Computed values

DFT-r2SCAN gives SrU2O6 (No. 71) a density of 9.05 g/cm³, an energy above competing phases of 48 meV/atom and a cohesive energy of 6.82 eV/atom. DFT-r2SCAN gives Hf2Au (No. 139) a density of 15.11 g/cm³, an energy above competing phases of -70 meV/atom, a cohesive energy of 5.84 eV/atom and a states at Fermi level of 0.28 per eV per atom. DFT-r2SCAN predicts that SrPa2O6 (No. 71) has a density of 8.78 g/cm³ and a cohesive energy of 7.34 eV/atom. r2SCAN+rVV10 gives Tl2BaSnTe4 (No. 121) a density of 6.95 g/cm³, an energy above competing phases of 0 meV/atom and a cohesive energy of 3.32 eV/atom. DFT-r2SCAN predicts that half-Heusler YAuPb has a density of 10.43 g/cm³, an energy above competing phases of -97 meV/atom, a cohesive energy of 4.28 eV/atom and a states at Fermi level of 0.03 per eV per atom. r2SCAN+rVV10 predicts that RbOH (R3m) has a density of 3.42 g/cm³, an energy above competing phases of 60 meV/atom and a cohesive energy of 3.40 eV/atom. Experiment gives RbOH (P21/m) a density of 3.203 g/cm³ (284 K). r2SCAN+rVV10 predicts that LaPdAs (P63/mmc) has a density of 8.01 g/cm³, an energy above competing phases of -54 meV/atom, a cohesive energy of 5.31 eV/atom and a states at Fermi level of 0.12 per eV per atom. DFT-r2SCAN gives Fe2CrSi (Fm-3m) a density of 7.36 g/cm³ and a cohesive energy of 4.45 eV/atom. DFT-r2SCAN gives ScMnCoNi (No. 216) a density of 6.53 g/cm³, a cohesive energy of 4.49 eV/atom and a states at Fermi level of 0.281 per eV per atom. r2SCAN+U predicts that AgHgVO4 (Fdd2) has a density of 6.90 g/cm³ and an energy above competing phases of 5 meV/atom. DFT-r2SCAN gives LiNi3O4 (No. 221) a density of 6.06 g/cm³, an energy above competing phases of 68 meV/atom, a cohesive energy of 4.65 eV/atom and a states at Fermi level of 0.28 per eV per atom. r2SCAN+rVV10 predicts that Ca6PtO8 (No. 225) (spin-paired calculation) has a density of 4.49 g/cm³ and a cohesive energy of 5.62 eV/atom. r2SCAN+U gives CrMoO4 (P1) a density of 5.54 g/cm³ and a states at Fermi level of 0.139 per eV per atom. DFT-r2SCAN gives Zr3O5(SO4) (No. 147) a density of 4.12 g/cm³, an energy above competing phases of 24 meV/atom and a cohesive energy of 6.51 eV/atom. r2SCAN+rVV10 predicts that thorium nitride iodide (No. 129) has a density of 7.92 g/cm³, an energy above competing phases of -370 meV/atom and a cohesive energy of 6.29 eV/atom. r2SCAN+rVV10 predicts that Rb4MnTeCl4 (No. 8) has a density of 3.29 g/cm³ and a cohesive energy of 3.35 eV/atom. DFT-r2SCAN predicts that BeCrMoO7 (No. 1) has a density of 2.75 g/cm³, an energy above competing phases of 31 meV/atom and a cohesive energy of 5.35 eV/atom. r2SCAN+rVV10 predicts that TlAg5Se3 (P4/nbm) has a density of 8.44 g/cm³, an energy above competing phases of 3 meV/atom and a cohesive energy of 3.10 eV/atom. DFT-r2SCAN predicts that CeCo2Ni2Si (No. 38) has a density of 8.01 g/cm³, an energy above competing phases of 113 meV/atom, a cohesive energy of 4.89 eV/atom and a states at Fermi level of 0.91 per eV per atom. DFT-r2SCAN gives Ga2Ge2Se (I41/amd) a density of 5.09 g/cm³, an energy above competing phases of 18 meV/atom, a cohesive energy of 3.46 eV/atom and a states at Fermi level of 0.01 per eV per atom. DFT-r2SCAN gives CsICl (No. 139) a density of 3.54 g/cm³, an energy above competing phases of -7 meV/atom and a cohesive energy of 2.60 eV/atom. r2SCAN+U predicts that iron(III) oxyfluoride (No. 84) has a density of 4.61 g/cm³ and an energy above competing phases of 2 meV/atom. When FeOF (rutile, P42/mnm) is measured, the density is 4.56 g/cm³ (X-ray density, X-ray cell). DFT-PBE gives NiSiP2 (No. 2) a density of 4.06 g/cm³, an energy above competing phases of 44 meV/atom, a cohesive energy of 4.37 eV/atom and a states at Fermi level of 0.23 per eV per atom. r2SCAN+rVV10 predicts that CsLaMnSe3 (No. 63) has a density of 4.75 g/cm³, an energy above competing phases of 22 meV/atom and a cohesive energy of 4.48 eV/atom.